DFT results

diamond cubic Si, substitutional Zn atom paired with a Ni interstitial, charge 0, spin 1, about C3v symmetry; DD-PBE0 on HSE06 geometries (remark: the ground state is unsure); summed spin population Σρ(Ni): 0.61 electrons; summed spin population Σρ(Si): 1.21 electrons; summed spin population Σρ(Zn): 0.17 electrons
cubic Y2O3 (Ia-3), Ni on Y's site, charge -1, spin 1, on the Y site with 6 O at a mean 2.28 Å, about S6 symmetry; r²SCAN on HSE06 geometries; summed spin population Σρ(Ni): 1.71 electrons; summed spin population Σρ(O): 0.28 electrons; summed spin population Σρ(Y): 0.01 electrons
rutile SnO2 (P42/mnm), Ni on Sn's site, charge -1, spin 3/2, about D2h symmetry; PBEsol on HSE06 geometries (remark: the ground state is unsure); summed spin population Σρ(Ni): 1.91 electrons; summed spin population Σρ(O): 1.06 electrons; summed spin population Σρ(Sn): 0.03 electrons